[r2SCAN] NASICON-type silver titanium phosphate: sum of the elastic compliance constants s11 and s12 at 0 K = 4.39 1/TPa, s13(0 K) = -2.27 1/TPa, s33(0 K) = 7.55 1/TPa
[r2SCAN] wurtz-stannite Ag2CdS4Si: s11(0 K) = 20.9 1/TPa, s22(0 K) = 22.8 1/TPa, s33(0 K) = 14.5 1/TPa, s12(0 K) = -10.3 1/TPa, s13(0 K) = -3.07 1/TPa, s23(0 K) = -7.26 1/TPa
[r2SCAN] Ir2LaSi2 [I4/mmm]: sum of the elastic compliance constants s11 and s12 at 0 K = 2.76 1/TPa, s13(0 K) = -1.28 1/TPa, s33(0 K) = 6.47 1/TPa
[r2SCAN] hcp Co [P63/mmc]: sum of the elastic compliance constants s11 and s12 at 0 K = 2.08 1/TPa, s13(0 K) = -0.68 1/TPa, s33(0 K) = 3.03 1/TPa